derived from HSE06, and from a hydrogen-like model (on r2SCAN's band mass), and from the study of a defect (r2SCAN, against HSE06's band edges) gives interstitial H in inverse spinel Zn2SnO4 (Imma) an energy of formation of singly positively charged hydrogen with the Fermi energy at the hydrogen donor level of 1.45 eV.
derived from HSE06, and from the study of a defect (r2SCAN, against HSE06's band edges) gives interstitial H in MgSc<sub>2</sub>O<sub>4</sub> (Fd-3m) an energy of formation of singly positively charged hydrogen with the Fermi energy at the hydrogen donor level of 2.67 eV.
derived from HSE06, and from the study of a defect (r2SCAN, against HSE06's band edges) gives interstitial H in KSr4(BO3)3 (Ama2) an energy of formation of singly positively charged hydrogen with the Fermi energy at the hydrogen donor level of 1.75 eV.
derived from HSE06, and from the study of a defect (r2SCAN, against HSE06's band edges) predicts that interstitial H in moganite-type AlPO<sub>4</sub> (P2/c) has an energy of formation of singly positively charged hydrogen with the Fermi energy at the hydrogen donor level of 2.76 eV.